Simulation summary

compound, symmetry, functional, result
ZnV3O7, Pnma, r²SCAN+U, maximum local moment m_max 0.73 μ_B; J_s 0.26 T; energy gain of the FM state over the most stable alternative spin configuration 1 meV per magnetic atom
AgAl3As2Se2, No. 42, r²SCAN, net magnetic moment μ 0.0 μB/atom
MnFe2Co, No. 225, r²SCAN, maximum local moment m_max 3.31 μ_B; J_s 2.61 T; magnitude of the spin polarisation of the Fermi-level density of states 68 %; energy gain of the FM state over the most stable alternative spin configuration 104 meV per magnetic atom
NbCuGe, No. 129, r²SCAN, net magnetic moment μ 0.0 μB/atom
Au2ZrAl, No. 225, r²SCAN, mean atomic volume 18 Å³/atom
half-Heusler ScPdSb, -, r²SCAN, volumetric mass density 7.11 g/cm^3; signed distance to the hull of all other phases (positive above) -202 meV per atom; crystal binding energy relative to isolated atoms 4.70 eV/atom
BaBi2W4O16, No. 15, HSE06, calculated band gap 4.4 eV
ordered MgTe0.25Se0.75, No. 121, HSE06, calculated direct band gap 3.30 eV